Within GGA-PBEsol, Sr₃VO₄ (P2/c, monoclinic) (remark: without LO-TO splitting) is found to have a highest phonon wavenumber at q = 0 (without LO–TO splitting) of 475 1/cm. Within GGA-PBEsol, BeAu2 (I4/mmm) is found to have a DOS within ~0.2 eV of EF of 0.248 states/eV per atom, a Fermi-surface average of vF of 11.31 10⁵ m/s, an unscreened plasma energy averaged over polarisation directions of 8.563 eV, an ab-plane unscreened plasma frequency of 8.481 eV, an unscreened plasma frequency along c of 8.726 eV and an orientation-averaged ρλ product of 8.539 10⁻¹⁶ Ω m². Within HSE, LaNbO₄ (lanthanum orthoniobate) (C2/m, monoclinic) (remark: doubtful: it includes the strain energy of another functional's geometry) is found to have a formation enthalpy of -3.1 eV atom⁻¹. Within evGW@r2SCAN, SO3 (P21/c) is found to have a theoretical min. direct gap of 10.39 eV.